Computed values

compound, space group, method, electron effective mass [m0]
Rb4SSe, R-3m, LAK, 0.34